Calculated properties

bare Co(0001), surface Co atom (bonded to 9 Co, and to Br of the adsorbate; 0.1 Å above the adsorbate-free surface's top heavy atom; one of 3 alike) beside reacted HBr (split into Br (on Co) and H (on Co)), coverage 1.19 per nm² | r²SCAN ΔSCF on r²SCAN+rVV10 geometries (remark: other products may be lower; about the mean of a spin-split line) | Co 2p3/2 relative binding energy (substrate line set to zero) -0.15 eV | Co 2p3/2 initial-state shift vs. the substrate line -0.18 eV | final-state relaxation term in BE(Co 2p3/2) − BE(substrate Co 2p3/2) 0.03 eV
clean CoSi2(111) with the surface stacking sequence Si/Co/Si, Co atom (bonded to 3 C and N, and to Si of the surface) of intact adsorbed Co(CO)3(NO), at a coverage of 0.91/nm² | PBEsol ΔSCF on r²SCAN+rVV10 geometries (remark: not checked against measurements; at best metastable, as a reacted form is lower; less sure for a transition metal in a compound) | Co 2p3/2 core-level shift relative to Co bonded to N and 3 C in gas-phase Co(CO)3(NO), with the work function of the adsorbate-free surface added -2.65 eV